DFT results

Crystal	Symmetry	System	Functional	Result
monoclinic KNaCuNbOTe3	P21/c	-	r²SCAN	magnetic moment 0.00 μB per atom
orthorhombic ZnTeO4	Pbcn	-	r2SCAN+rVV10	theoretical band gap 1.28 eV
trigonal KNb12C8Se8	P3m1	-	r²SCAN	density 5.97 g/cm³; energy above competing phases 49 meV/atom; cohesive energy 6.31 eV/atom; states at Fermi level 0.37 per eV per atom
monoclinic CaLaCuGaO5	Cm	(010) facet	r²SCAN	surface energy 1.55 J/m²
monoclinic CdGa7Al7PbAs16	C2	-	r²SCAN	theoretical band gap 0.67 eV
tetragonal Pt5Hg3	P4/mmm	-	r²SCAN	shear modulus 29 GPa; Young's modulus 82 GPa
tetragonal Ba3SnS5	P4/ncc	-	r²SCAN	volume 29.3 Å³ per atom
Sn2Se3	P21/m	-	r2SCAN+rVV10	elongation of the equilibrium shape 1.79; flatness of the equilibrium shape 1.21; share of the equilibrium shape on its main form of face 33 %; mean surface energy of the equilibrium shape 0.25 J/m²; formation energy of a 5 nm particle -0.364 eV per atom; sphericity of the equilibrium shape 0.83
triclinic Mg2In3S6	P1	-	derived from HSE06, and from the study of self-trapping (r2SCAN, with the carrier's self-interaction removed), with any spin-orbit correction	theoretical band gap, with any spin-orbit shift, less the depth of the self-trapped hole's level 1.27 eV
tetragonal Sr4Bi2O	I4mm	-	G0W0 from r2SCAN (with r2SCAN's spin-orbit coupling added)	theoretical least direct gap by G0W0 with spin-orbit coupling 1.52 eV; theoretical excess of the least direct gap over the band gap by G0W0 with spin-orbit coupling 0.10 eV
triclinic TlBiMoO5	P-1	-	r²SCAN	share of the equilibrium shape on its main form of face 43 %; mean surface energy of the equilibrium shape 0.17 J/m²; formation energy of a 5 nm particle -1.593 eV per atom
Ni5Cu2Zn6	I-43m	-	r²SCAN	shear modulus 56 GPa; Young's modulus 150 GPa